Simulation summary

With LC-ωPBE-D3(BJ)/SMD//B3LYP-D4, we obtain for Al–O bond cleavage in Al(OH)2(H2O)-OAl(OH)2(H2O) (a cluster model of Al2O3) by Cl⁻ in aqueous solution (extra explicit waters: 3, etchant: 1 M, path: new group binds to the metal first) (remark: this method missed its lab check; includes the metal's uptake of water; the metal may hold too few waters; forms with a further bridge, which can be much lower, were left out) a G(intermediate) − G(separated reactants) at 25 °C (bond intact, new non-aqua ligand on the metal) of 1.8 kJ mol⁻¹ and a relative free energy of the product complex (PC) at 25 °C, with the sum of the isolated reactants set to zero of 11.6 kJ mol⁻¹. With CCSD(T)//ωB97X-D3(BJ), we obtain for the gas-phase dissociation Ge(OMe)4 → Ge(OMe)3 + OCH3 (remark: not checked against measurements) a bond dissociation energy at 0 K of 4.07 eV.